First-principles data

O vacancy next to 2 substitutional N on 2 neighboring O sites, near the interface of amorphous SiO$_2$ on amorphous InGaZnO$_4$, 6.4 Å from interface 1 on the amorphous InGaZnO$_4$ side by HSE06 (remark: one site in one model; the glass itself may hold the carrier; the defect moves or rebonds away from this site; a nearby site is lower; a lower state of another sort isn't counted; includes a wider rearrangement of the stack; an unsure charge correction; this method missed its lab check) -> thermodynamic charge-state transition energy (+6/0) measured from the valence band top of amorphous InGaZnO$_4$ 2.16 eV, thermodynamic charge-state transition energy (+5/0) measured from the valence band top of amorphous InGaZnO$_4$ 2.19 eV